DFT results

Calculations on tetragonal NbMoAl6 [P4/mmm, #123] (-3% uniaxial strain along [001]) with GGA-PBEsol yield a mean atomic volume of 15 A^3/atom.
Calculations on alpha-Pt2Si (+2.4% biaxial strain in the (100) plane) with r2SCAN+D3(BJ)-ATM+SOC yield an electronic DOS in a window of about ±0.2 eV centered on the Fermi energy of 0.243 states/eV per atom, a mean carrier speed at the Fermi energy of 10.47 10⁵ m/s, an energy difference ΔE with respect to the unstrained lattice of 12.59 meV atom⁻¹ and an average in-plane stress (tensile positive) of 4.929 GPa.
Calculations on Na6CrFeSi2C2O14 [Pm] with LDA+U (remark: not the ground state) yield a maximum site-projected spin moment of 4.212 μB.
With vdW-DF-C09, we obtain for hexagonal NaAs4N3O6 [P6/mmm, #191] (remark: doubtful: it includes the strain energy of another functional's geometry) a formation energy from the elements of -0.9 eV atom⁻¹.